When the step in which adsorbed CH₂CHCCH and adsorbed O react to give adsorbed CHCHCCH and adsorbed OH on Rh(211) is calculated with harmonic transition-state theory on RPBE//rev-vdW-DF2, the log10 of the forward rate constant in s⁻¹ at 200 °C, per site at unit coverages is -2.0, the log10 of the forward rate constant in s⁻¹ at 300 °C, per site at unit coverages is 0.6, the log10 of the forward rate constant in s⁻¹ at 400 °C, per site at unit coverages is 2.4 and the log10 of the backward rate constant in site⁻¹ s⁻¹ at 300 °C and unit coverages is -0.6. We ran harmonic transition-state theory on r²SCAN+rVV10//rev-vdW-DF2 on N₂* → 2 N* on Ru(0001) (remark: the same calculation in rev-vdW-DF2 missed its lab check on barriers) and found that its log10(k_1/s⁻¹), forward step, T = 200 °C is -2.4, its log10(k_1/s⁻¹), forward step, T = 300 °C is 0.1, its log10(k_1/s⁻¹), forward step, T = 400 °C is 1.9, its log10 of the backward rate constant in site⁻¹ s⁻¹ at 300 °C and unit coverages is -15.3 and its reactive sticking coefficient at 300 °C (log10) is -8.3. When the reaction Si2Cl6* → 2 SiCl3* on Co/Si-terminated CoSi(100) is calculated with harmonic transition-state theory on r²SCAN+rVV10//rev-vdW-DF2 (remark: the same calculation in rev-vdW-DF2 missed its lab check on barriers; the slab's lower magnetic state isn't used), the log10(k_1/s⁻¹), forward step, T = 200 °C is 9.7, the log10(k_1/s⁻¹), forward step, T = 300 °C is 10.3, the log10(k_1/s⁻¹), forward step, T = 400 °C is 10.7, the log10 of the backward rate constant in site⁻¹ s⁻¹ at 300 °C and unit coverages is -1.0 and the reactive sticking coefficient at 300 °C (log10) is 0.0. When the elementary step Ti(N(CH₃)₂)2Cl₂* + Al(CH₃)₂* → Ti(N(CH₃)₂)2Cl* + Al(CH₃)₂Cl* over the Al-terminated (110) surface of Al₃Ti is calculated with harmonic transition-state theory on r²SCAN+rVV10//rev-vdW-DF2 (remark: the same calculation in rev-vdW-DF2 missed its lab check on barriers; may include the slab's own magnetism; further bonds break past the saddle), the log10 of the forward rate constant in s⁻¹ at 200 °C, per site at unit coverages is 5.9, the log10 of the forward rate constant in s⁻¹ at 300 °C, per site at unit coverages is 7.1 and the log10 of the forward rate constant in s⁻¹ at 400 °C, per site at unit coverages is 7.8. When formation of cyclo[CH₂CH₂CH₂CH₂CH₂CH]* and H* from cyclo[CH₂CH₂CH₂CH₂CH₂CH₂]* on the Mo(111) facet is calculated with harmonic transition-state theory on r²SCAN+rVV10//rev-vdW-DF2 (remark: the same calculation in rev-vdW-DF2 missed its lab check on barriers), the log10(k_1/s⁻¹), forward step, T = 200 °C is 7.9, the log10(k_1/s⁻¹), forward step, T = 300 °C is 8.7, the log10(k_1/s⁻¹), forward step, T = 400 °C is 9.3, the log10 of the backward rate constant in site⁻¹ s⁻¹ at 300 °C and unit coverages is 4.3 and the reactive sticking coefficient at 300 °C (log10) is -0.3. We ran harmonic transition-state theory on RPBE//rev-vdW-DF2 on the reaction Ti(N(CH3)2)2Cl2* → Ti(N(CH3)2)2Cl* + Cl* on N/Ti-terminated TiN(100) and found that its log10(k_1/s⁻¹), forward step, T = 200 °C is 2.8, its log10(k_1/s⁻¹), forward step, T = 300 °C is 4.7, its log10(k_1/s⁻¹), forward step, T = 400 °C is 6.0, its log10 of the backward rate constant in site⁻¹ s⁻¹ at 300 °C and unit coverages is 7.7 and its reactive sticking coefficient at 300 °C (log10) is -12.7. When the step in which adsorbed NH₃ and adsorbed O react to give adsorbed NH₂ and adsorbed OH on W(110) is calculated with harmonic transition-state theory on rev-vdW-DF2 (remark: this method missed its lab check on barriers; a lower minimum lies just before the saddle), the log10 of the forward rate constant in s⁻¹ at 200 °C, per site at unit coverages is 2.6, the log10 of the forward rate constant in s⁻¹ at 300 °C, per site at unit coverages is 4.2 and the log10 of the forward rate constant in s⁻¹ at 400 °C, per site at unit coverages is 5.4. We ran harmonic transition-state theory on rev-vdW-DF2 on the elementary step cyclo[CH(SiCl)CHCHCHCH]_ads → cyclo[CH(Si)CHCHCHCH]_ads + Cl_ads at the Si-terminated NbSi₂(10-12) surface (remark: this method missed its lab check on barriers; the barrier may be too low, as DFT didn't follow the whole path) and found that its log10(k_1/s⁻¹), forward step, T = 200 °C is 7.9, its log10(k_1/s⁻¹), forward step, T = 300 °C is 8.6, its log10(k_1/s⁻¹), forward step, T = 400 °C is 9.2 and its log10 of the backward rate constant in site⁻¹ s⁻¹ at 300 °C and unit coverages is 3.4. When the SiH₄* + Cl* -> SiH₃* + HCl* step on the Si-terminated TaSi₂(10-12) slab is calculated with harmonic transition-state theory on optB88-vdW//rev-vdW-DF2 (remark: the same calculation in rev-vdW-DF2 missed its lab check on barriers; only an estimate, as no saddle converged), the log10 of the forward rate constant in s⁻¹ at 200 °C, per site at unit coverages is -2.8, the log10 of the forward rate constant in s⁻¹ at 300 °C, per site at unit coverages is 0.2, the log10 of the forward rate constant in s⁻¹ at 400 °C, per site at unit coverages is 2.3 and the log10 of the backward rate constant in site⁻¹ s⁻¹ at 300 °C and unit coverages is 6.2. When SiI₃N(C(CH₃)(NCH₃))(CH₃)* → SiI₂N(C(CH₃)(NCH₃))(CH₃)* + I* on the Si-terminated NiSi₂(111) surface is calculated with harmonic transition-state theory on RPBE//rev-vdW-DF2 (remark: a lower, chelated state may have been missed; the reactant is unbound in this method, so this means little), the log10(k_1/s⁻¹), forward step, T = 200 °C is 12.2, the log10(k_1/s⁻¹), forward step, T = 300 °C is 12.2 and the log10(k_1/s⁻¹), forward step, T = 400 °C is 12.2. When the reaction SiClOH* → SiOH* + Cl* on Ru/Si-terminated CsCl-type RuSi(110) is calculated with harmonic transition-state theory on r²SCAN+rVV10//rev-vdW-DF2 (remark: the same calculation in rev-vdW-DF2 missed its lab check on barriers), the log10(k_1/s⁻¹), forward step, T = 200 °C is 6.3, the log10(k_1/s⁻¹), forward step, T = 300 °C is 7.4, the log10(k_1/s⁻¹), forward step, T = 400 °C is 8.1 and the log10 of the backward rate constant in site⁻¹ s⁻¹ at 300 °C and unit coverages is 10.8. When H transfer from N₂H₄* to Me-amd* to form HMe-amd* and NH₂NH* on Ni(111) (HMe-amd: N,N'-dimethylacetamidine, Me-amd: N,N'-dimethylacetamidinate) is calculated with harmonic transition-state theory on RPBE//rev-vdW-DF2, the log10 of the forward rate constant in s⁻¹ at 200 °C, per site at unit coverages is 1.8, the log10 of the forward rate constant in s⁻¹ at 300 °C, per site at unit coverages is 3.4, the log10 of the forward rate constant in s⁻¹ at 400 °C, per site at unit coverages is 4.6 and the log10 of the backward rate constant in site⁻¹ s⁻¹ at 300 °C and unit coverages is 6.1.